DFT results

Compound	Space group	Theory	Result
Ni2PdSn4	R-3m	r²SCAN	abs(C_Q) for Pd 147 MHz; highest ν_NQR(Pd) 44.0 MHz
rhombohedral barium cerate	R-3c, no. 167	r²SCAN	first-neighbor distance r(Ce–O) 2.25 Å; first-neighbor distance r(Ba–O) 2.69 Å
BaPtP	P2_13, no. 198	r²SCAN	Ba 5p electron count per atom (filled states) 6.0; mean energy of the filled barium 5p states measured from the Fermi level -13.77 eV; Pt 5d electron count per atom (filled states) 9.1; mean energy of the filled platinum 5d states measured from the Fermi level -3.79 eV; P 3p electron count per atom (filled states) 4.1; mean energy of the filled phosphorus 3p states measured from the Fermi level -3.84 eV
PaFeH5	Immm, no. 71	r²SCAN	density of states at the Fermi energy including spin-orbit interaction 0.40 per eV per atom